Computed values

When (10-10) cleavage through a layer of interstitial B in hexagonal N1 Ta1 [P-6m2] (WC-type structure, 2.95 B per nm² or 1 per 4 primitive surface cells, neutral cell, cleaved between planes 1.70 Å apart, N-terminated on one side and Ta-terminated on the other) is calculated with RPBE on rescaled r²SCAN geometries (remark: not checked against measurements; may be of another magnetic state), the change in work of separation per B solute atom vs. the undoped crystal, without surface relaxation is -1.77 eV, the maximum traction under rigid separation (estimated at the r2SCAN peak-traction opening) is 52.5 GPa and the relative shift of the maximum traction from the pure-crystal value, estimated at the opening of maximum traction in r2SCAN is -5.0 %.